Simulation summary

Formula & Space group & Case & Theory & Remark & Result \\
\hline
Ti2CN & I41/amd & Cu on N's site, an ordered alloy & DFT-r2SCAN & - & partial charge on copper from Bader analysis -0.84 e; Cu magnetic moment 0.0 Bohr magnetons; relaxation volume 10.5 Å³; minimum Cu-Ti distance 2.33 Å; minimum Cu-C distance 3.02 Å \\
Cu adatom on free-standing 1T-phase PtSe$_{2}$ monolayer with a single Pt monovacancy & - & where it lands from above & r2SCAN+rVV10 & - & Bader partial charge of copper 0.40 e; minimum Cu–Se distance 2.35 Å \\
Rh & Fm-3m & Cu on Rh's site & DFT-r2SCAN & - & partial charge on copper from Bader analysis 0.23 e; Cu magnetic moment 0.0 Bohr magnetons; relaxation volume -1.5 Å³; minimum Cu-Rh distance 2.68 Å \\
clean Cu(111) & - & surface Cu atom (bonded to 9 Cu, and to Sb of the adsorbate; level with the adsorbate-free surface's top heavy atom) beside intact adsorbed SbCl3, coverage 1.14 per nm² & r2SCAN on r2SCAN+rVV10 geometries & at best metastable, as a reacted form is lower & ground-state QTAIM charge of Cu -0.13 e; net Bader charge of the core-ionized copper atom, core-hole charge included 0.36 e \\